Calculated properties

At the PBEsol level, K3P in P63/mmc (ε_biax = +2.4% in the (0001) plane) (remark: without LO-TO splitting) shows an ω_max(Γ) of 177 cm⁻¹.
At the PBEsol level, PbHgSTe in Pmm2 (remark: doubtful: it relaxed to a cell whose proportions differ from the given one's by over 8%) shows a volume per atom of 34.6 Å³ per atom.
According to r2SCAN+D3(BJ), SrSiAs2 in I-42d has an electron effective mass m* of 0.39 m0.
According to PBEsol, BaMn2Sb2O in P4/mmm (in the unit cell of BaMn2As2O) has a calculated band gap of 0.00 eV.
At the PET-OMAD-S (machine-learned potential) level, CaPN in P21/m shows a Voigt–Reuss–Hill shear modulus of 43.39 GPa, an E_VRH of 108.8 GPa, a Poisson's ratio (Voigt–Reuss–Hill average) of 0.253, a longitudinal wave velocity of the polycrystalline aggregate of 6.741 km/s, a transverse acoustic velocity vT in polycrystalline form of 3.874 km/s and a Debye temperature from elastic constants of 505.4 K.
According to PBEsol, Ba3Fe2S6 in I4/mmm (remark: not the ground state) has a formation enthalpy of -1.32 eV per atom.
According to AM05, Ta2W3C5 in Amm2 has a N(E) within ~0.2 eV of EF of 0.524 states/eV per atom.
According to r2SCAN, InAl2P2Sb in I-4m2 has an electron effective mass m* of 0.38 m0.